Simulation summary

| Compound | Symmetry | Case | Method | Remark | E_form [eV] |
|---|---|---|---|---|---|
| Al7P4As2Sb | R3m | neutral point defect V_P (site 3 of 4), 56-atom host supercell, chemical potentials taken from the elemental phases | AM05 | doubtful: it includes the strain energy of another functional's geometry | 3.63 |